{"formula": "MFM capacitor at V = 0 (film: Pca21 Hf0.5Zr0.5O2 (001), both electrodes: W (110))", "case": "8 cation planes thick, ordered alloy, bcc W strained to fit the film, single domain, polarization counted from cubic fluorite, with Si in place of all the outermost cations at its top interface, at the bottom electrode", "xc": "TASK on r²SCAN+rVV10 geometries", "remark": "the same calculation in r2SCAN+rVV10 missed its lab check; an interface reacted; includes any change in the interface's bonding", "Δφ_Bn on switching P from pointing toward the electrode to pointing away from it [eV]": -0.63}
{"formula": "a shorted capacitor of polar (Pca21) Hf0.5Zr0.5O2 (111) between Ir(111) electrodes", "case": "6 cation planes thick, ordered alloy, fcc Ir strained to fit the film, abrupt single-domain model, polarization counted from cubic fluorite, with 1/2 O added and 1/2 H added for each outermost cation at its top interface, at the bottom electrode", "xc": "LDA on r²SCAN+rVV10 geometries", "remark": "the same calculation in r2SCAN+rVV10 missed its lab check; includes any change in the interface's bonding", "Δφ_Bn on switching P from pointing toward the electrode to pointing away from it [eV]": -0.08}
{"formula": "shorted FeCAP made of (001)-oriented Pca21 HfO2 and (111)-oriented, nitrogen-terminated VN electrodes", "case": "8 cation planes thick, rock-salt VN strained to fit the film, abrupt single-domain model, polarization counted from cubic fluorite", "xc": "LDA on r²SCAN+rVV10 geometries", "remark": "the same calculation in r2SCAN+rVV10 missed its lab check; an electrode reconstructed; includes any change in the interface's bonding", "Δφ_Bn on switching P from pointing toward the electrode to pointing away from it [eV]": -1.89}
{"formula": "wurtzite Al0.67Sc0.33N(0001) capacitor with short-circuited Mo(110) electrodes", "case": "8 cation planes thick, ordered alloy with zigzag chains of the rarer cation, bcc Mo strained to fit the film, abrupt single-domain model, with Nb in place of the metal of the electrode's first plane at its top interface, at the bottom electrode", "xc": "RPBE on r²SCAN+rVV10 geometries", "remark": "the same calculation in r2SCAN+rVV10 missed its lab check; includes any change in the interface's bonding", "Δφ_Bn on switching P from pointing toward the electrode to pointing away from it [eV]": -0.39}
{"formula": "MFM capacitor at V = 0 (film: Pca21 Hf0.5Zr0.5O2 (001), both electrodes: Mo (110))", "case": "8 cation planes thick, ordered alloy, bcc Mo strained to fit the film, abrupt single-domain model, polarization counted from cubic fluorite, with W in place of the metal of the electrode's first plane at its top interface, at the bottom electrode", "xc": "RPBE on r²SCAN+rVV10 geometries", "remark": "the same calculation in r2SCAN+rVV10 missed its lab check; includes any change in the interface's bonding", "Δφ_Bn on switching P from pointing toward the electrode to pointing away from it [eV]": -0.04}
{"formula": "MFM capacitor at V = 0 (film: Pca21 Hf0.5Zr0.5O2 (001), both electrodes: Pt (111))", "case": "8 cation planes thick, ordered alloy, fcc Pt strained to fit the film, abrupt single-domain model, polarization counted from cubic fluorite", "xc": "r²SCAN+rVV10", "remark": "this method missed its lab check; the electrode is strained by up to 5.7%; an electrode reconstructed; includes any change in the interface's bonding", "Δφ_Bn on switching P from pointing toward the electrode to pointing away from it [eV]": -0.40, "λ_eff [Å]": -0.029}
{"formula": "a shorted capacitor of wurtzite Zn0.67Mg0.33O (0001) between Au(111) electrodes", "case": "8 cation planes thick, ordered alloy with zigzag chains of the rarer cation, fcc Au strained to fit the film, abrupt single-domain model", "xc": "PBEsol on r²SCAN+rVV10 geometries", "remark": "the same calculation in r2SCAN+rVV10 missed its lab check; an electrode reconstructed; a band edge may be pinned at the Fermi level; includes any change in the interface's bonding", "Δφ_Bn on switching P from pointing toward the electrode to pointing away from it [eV]": 0.49}
{"formula": "a shorted capacitor of wurtzite Al0.86B0.14N (0001) between Ta(111) electrodes", "case": "8 cation planes thick, ordered alloy with zigzag chains of the rarer cation, bcc Ta strained to fit the film, single domain", "xc": "PBEsol on r²SCAN+rVV10 geometries", "remark": "the same calculation in r2SCAN+rVV10 missed its lab check; an electrode reconstructed; an interface reacted; includes any change in the interface's bonding", "Δφ_Bn on switching P from pointing toward the electrode to pointing away from it [eV]": 0.35}
{"formula": "shorted Hf0.5Zr0.5O2-based FeCAP (Pca21 phase, (111) orientation) with Rh(111) electrodes", "case": "6 cation planes thick, ordered alloy, fcc Rh strained to fit the film, abrupt single-domain model, polarization counted from cubic fluorite, with 1/2 O added for each outermost cation at its top interface, at the bottom electrode", "xc": "PBEsol with a finer k-mesh on r²SCAN+rVV10 geometries", "remark": "the same calculation in r2SCAN+rVV10 missed its lab check; includes any change in the interface's bonding", "Δφ_Bn on switching P from pointing toward the electrode to pointing away from it [eV]": -0.03}
{"formula": "a shorted capacitor of polar (Pca21) ZrO2 (001) between WSi2(110) electrodes", "case": "8 cation planes thick, tetragonal WSi2 strained to fit the film, abrupt single-domain model, polarization counted from cubic fluorite", "xc": "RPBE on r²SCAN+rVV10 geometries", "remark": "the same calculation in r2SCAN+rVV10 missed its lab check; the electrode is strained by up to 7.2%; includes any change in the interface's bonding", "Δφ_Bn on switching P from pointing toward the electrode to pointing away from it [eV]": -1.03}
{"formula": "shorted FeCAP made of (001)-oriented Pca21 HfO2 and (111)-oriented, titanium-terminated TiN electrodes", "case": "8 cation planes thick, rock-salt TiN strained to fit the film, abrupt single-domain model, polarization counted from cubic fluorite, with 1/2 O removed and 1/2 N added for each outermost cation at its top interface, at the bottom electrode", "xc": "spin-polarized r²SCAN+rVV10 on geometries relaxed without spin", "remark": "the same calculation in r2SCAN+rVV10 missed its lab check; a band edge is near the Fermi level in r2SCAN+rVV10, so carriers may spill into the film; electrons in the film probably pin an interface's barrier; includes any change in the interface's bonding", "Δφ_Bn on switching P from pointing toward the electrode to pointing away from it [eV]": -0.28}
{"formula": "short-circuited MoN(0001)/Zn0.67Mg0.33O(0001)/MoN(0001) capacitor with a wurtzite film and Mo-terminated electrodes", "case": "8 cation planes thick, ordered alloy with zigzag chains of the rarer cation, NiAs-type MoN strained to fit the film, single domain", "xc": "PBEsol on r²SCAN+rVV10 geometries", "remark": "the same calculation in r2SCAN+rVV10 missed its lab check; an interface reacted; carriers spilled into the film in r2SCAN+rVV10, so barriers and fields reflect a pinned band edge, not the interface; includes any change in the interface's bonding", "Δφ_Bn on switching P from pointing toward the electrode to pointing away from it [eV]": 0.38}
{"formula": "a shorted capacitor of wurtzite Al0.67Sc0.33N (0001) between Pt(111) electrodes", "case": "8 cation planes thick, ordered alloy with zigzag chains of the rarer cation, fcc Pt strained to fit the film, abrupt single-domain model, with Mo in place of the metal of the electrode's first plane at its top interface, at the top electrode", "xc": "LDA on r²SCAN+rVV10 geometries", "remark": "the same calculation in r2SCAN+rVV10 missed its lab check; an electrode reconstructed; includes any change in the interface's bonding", "Δφ_Bn on switching P from pointing toward the electrode to pointing away from it [eV]": -0.61}
{"formula": "shorted parallel-plate capacitor made of (0001)-oriented WZ Al0.86B0.14N and (111)-oriented, titanium-terminated TiN electrodes", "case": "8 cation planes thick, ordered alloy with zigzag chains of the rarer cation, rock-salt TiN strained to fit the film, single domain", "xc": "TASK on r²SCAN+rVV10 geometries", "remark": "the same calculation in r2SCAN+rVV10 missed its lab check; an interface reacted; includes any change in the interface's bonding", "Δφ_Bn on switching P from pointing toward the electrode to pointing away from it [eV]": -0.60}
{"formula": "shorted FeCAP made of (001)-oriented Pca21 HfO2 and (0001)-oriented, boron-terminated TiB2 electrodes", "case": "8 cation planes thick, AlB2-type TiB2 strained to fit the film, abrupt single-domain model, polarization counted from cubic fluorite", "xc": "r²SCAN+rVV10", "remark": "this method missed its lab check; includes any change in the interface's bonding", "Δφ_Bn on switching P from pointing toward the electrode to pointing away from it [eV]": -0.85, "λ_eff [Å]": -0.057}
{"formula": "a shorted capacitor of polar (Pca21) Hf0.5Zr0.5O2 (001) between HfN(001) electrodes", "case": "8 cation planes thick, ordered alloy, rock-salt HfN strained to fit the film, abrupt single-domain model, polarization counted from cubic fluorite", "xc": "RPBE on r²SCAN+rVV10 geometries", "remark": "the same calculation in r2SCAN+rVV10 missed its lab check; includes any change in the interface's bonding", "Δφ_Bn on switching P from pointing toward the electrode to pointing away from it [eV]": 0.92}
{"formula": "shorted parallel-plate capacitor made of (0001)-oriented WZ Al0.67Sc0.33N and (111)-oriented, titanium-terminated TiN electrodes", "case": "8 cation planes thick, ordered alloy with zigzag chains of the rarer cation, rock-salt TiN strained to fit the film, single domain, with Mg in place of all the outermost cations at its top interface, at the bottom electrode", "xc": "PBEsol with a finer k-mesh on r²SCAN+rVV10 geometries", "remark": "the same calculation in r2SCAN+rVV10 missed its lab check; the electrode is strained by up to 5.6%; an interface reacted; includes any change in the interface's bonding", "Δφ_Bn on switching P from pointing toward the electrode to pointing away from it [eV]": -1.10}